DFT results

At the r2SCAN level, PdCu8 (space group I4/mmm) (remark: doubtful: the k-mesh, or the interpolation on it, may be too coarse) shows a mean density of states in a window of roughly ±0.2 eV centred on EF of 0.282 states/eV per atom.
According to HISS, Fe3C2 (space group Cmcm, No. 63) (remark: doubtful: it relaxed to a cell whose proportions differ from the given one's by over 8%) has a mean density of states in a window of roughly ±0.2 eV centred on EF of 0.146 states/eV per atom, a spin polarization near EF of 59.81 % and a largest on-site spin moment of 2.937 Bohr magnetons.
At the r2SCAN level, NiPd2Fe4Mn (space group P4/mmm, No. 123) (uniaxial strain ∥ [100]: +2.4%) shows a mean density of states in a window of roughly ±0.2 eV centred on EF of 0.657 states/eV per atom, a spin polarization near EF of -60.09 %, a largest on-site spin moment of 3.571 Bohr magnetons, a strain energy per atom of 4.585 meV atom⁻¹ and a uniaxial stress (tension positive) of 4.317 GPa.
According to mBEEF, Hf3MgN4 (space group I4/mmm, No. 139) (uniaxial strain ∥ [001]: +1.5%) has a mean density of states in a window of roughly ±0.2 eV centred on EF of 0.189 states/eV per atom, a strain energy per atom of 3.480 meV atom⁻¹ and a uniaxial stress (tension positive) of 6.647 GPa.
According to PBEsol, La4Te3 (space group R-3m, No. 166) has a mean density of states in a window of roughly ±0.2 eV centred on EF of 1.012 states/eV per atom.
According to HSE06, BaAg2MnS4 (space group I222) has a mean density of states in a window of roughly ±0.2 eV centred on EF of 0.206 states/eV per atom, a spin polarization near EF of 68.01 % and a largest on-site spin moment of 3.600 Bohr magnetons.
According to PBEsol, Sn4Au4SrBa (space group P4mm, No. 99) (remark: doubtful: the k-mesh, or the interpolation on it, may be too coarse) has a mean density of states in a window of roughly ±0.2 eV centred on EF of 0.459 states/eV per atom.
At the LDA level, Ir6MoNb (space group P-6m2, No. 187) (uniaxial strain ∥ [1-100]: +2.4%) (remark: doubtful: the average over energy may be far from the value at the Fermi level itself, and can even change the other way) shows a mean density of states in a window of roughly ±0.2 eV centred on EF of 0.501 states/eV per atom.